Ca2CdSb2 [Pnma]; hybrid DFT (HSE06); calculated VBM–CBM gap 0.78 eV
Li₈Nb₂O₉ [P-1, triclinic]; DFT (r2SCAN); valence-band separation E_v1 − E_v2 0.00 eV
PdInSb [F-43m, cubic]; DFT (r2SCAN); imaginary part of the interband dielectric function at 3 eV 13; imaginary part of the interband dielectric function at 5 eV 6.9
La₂₁Mn₈In₇C₁₂ [Fm-3m, cubic]; DFT (r2SCAN); maximum spin moment within an atomic sphere 2.11 μB; stabilization energy of the best altermagnetic state over the best competing magnetic state -103 meV per magnetic atom
CuZrF₆ [I4/mmm, tetragonal]; DFT (r2SCAN); saturation magnetisation μ_0M_s 0.089 T
Cs₂LiSbCl₆ [Fm-3m, cubic]; r2SCAN + SOC; magnitude of the valence-band spin splitting 0.00 meV; coefficient α of the SOC-induced valence-band spin splitting 0.00 eV Å; CB spin splitting 0.00 meV; spin-splitting parameter α of the conduction band 0.00 eV Å
ScZnAlSn [Pmmm]; DFT (r2SCAN); stiffness coefficient c11 152 GPa; stiffness coefficient c12 39.4 GPa; stiffness coefficient c13 52.1 GPa; stiffness coefficient c22 139 GPa; stiffness coefficient c23 51.5 GPa; stiffness coefficient c33 145 GPa
YMnAlO₅ [Pbam, orthorhombic]; r2SCAN+U; Al–O nearest-neighbor distance 1.79 Å; Mn–O nearest-neighbor distance 1.88 Å; Y–O nearest-neighbor distance 2.31 Å
Pt₃Sn₂ [Cmcm, orthorhombic]; DFT (r2SCAN); calculated VBM–CBM gap 0.00 eV
Pd2Br6Cl [C2/c]; r2SCAN+rVV10; electric field gradient V_zz at Cl 34.5 ×10²¹ V/m²; η_Q(Cl) 0.02; Cl quadrupolar coupling constant C_Q (absolute value) 68.1 MHz; frequency of the uppermost Cl NQR line 34.0 MHz
LaSc₅In₄ [P4/mmm, tetragonal]; DFT (r2SCAN); G 28.4 GPa; modulus of elasticity 73.5 GPa; ν 0.29; D_calc 5.73 g/cm^3; bulk modulus under hydrostatic loading 58.9 GPa; universal anisotropy index (5G_V/G_R + K_V/K_R − 6) 4.6
CaMg₃₀ZnO₃₂ [P4/mmm, tetragonal]; DFT (r2SCAN); Zn quadrupolar coupling constant C_Q (absolute value) 17.2 MHz; frequency of the uppermost Zn NQR line 5.16 MHz
Y3RuAg [C2/m]; DFT (r2SCAN); stiffness coefficient c46 1.0 GPa
FePd₅Au₂ [I4/mmm, tetragonal]; DFT (r2SCAN); DOS at E_F 0.68 per eV per atom
Sc₃TiSn₂C₂ [P3m1, trigonal]; DFT (r2SCAN); mean atoms-in-molecules (AIM) basin volume for Sc 10.8 Å^3; mean atoms-in-molecules (AIM) basin volume for Ti 10.3 Å^3; mean atoms-in-molecules (AIM) basin volume for Sn 30.9 Å^3; mean atoms-in-molecules (AIM) basin volume for C 16.9 Å^3
MnTe₆O₁₃ [R-3, rhombohedral]; r2SCAN+U; VB1–VB2 splitting in the spin channel of the VBM 0.00 eV
Na₃Ce₂PaS₆ [C2/m, monoclinic]; DFT (r2SCAN); magnetic moment at the Ce site 1.11 μB; magnetic moment at the Pa site 1.15 μB
InGa₃N₄ [P3m1, trigonal]; DFT (r2SCAN); In 5s orbital occupancy per atom 0.7; occupied In 5s band center relative to the valence band maximum -6.32 eV; In 5p orbital occupancy per atom 1.0; occupied In 5p band center relative to the valence band maximum -3.44 eV; Ga 4s orbital occupancy per atom 0.8; occupied Ga 4s band center relative to the valence band maximum -7.42 eV
Cu4Au3Zn4 [Immm]; DFT (r2SCAN); shortest Cu–Cu distance 2.41 Å; Cu–Zn nearest-neighbor distance 2.44 Å; shortest Au–Au distance 2.75 Å
La₂Ni₃PtP₄ [P-4m2, tetragonal]; DFT (r2SCAN); average volume per atom 16.1 Å3/atom
Y2CoPt3Ga4 [P-4m2]; DFT (r2SCAN); G 25.5 GPa; modulus of elasticity 71.7 GPa; ν 0.41; D_calc 10.2 g/cm^3; bulk modulus under hydrostatic loading 126 GPa; universal anisotropy index (5G_V/G_R + K_V/K_R − 6) 2.5
Rh₃AuB [R-3m, rhombohedral]; DFT (r2SCAN); Rh 4d orbital occupancy per atom 8.2; centroid of the occupied Rh 4d PDOS (E_F = 0) -2.72 eV; Au 5d orbital occupancy per atom 9.6; centroid of the occupied Au 5d PDOS (E_F = 0) -4.30 eV; B 2p orbital occupancy per atom 2.3; centroid of the occupied B 2p PDOS (E_F = 0) -4.49 eV
Cs₂B₂S₃O₁₃ [P2₁/c, monoclinic]; DFT (r2SCAN); mean net atomic charge of Cs from Bader analysis 0.94 e; mean net atomic charge of B from Bader analysis 2.45 e; mean net atomic charge of S from Bader analysis 4.05 e; mean net atomic charge of O from Bader analysis -1.46 e
Bi2Se2Cl7 [P4/n]; r2SCAN+rVV10; calculated VBM–CBM gap 1.65 eV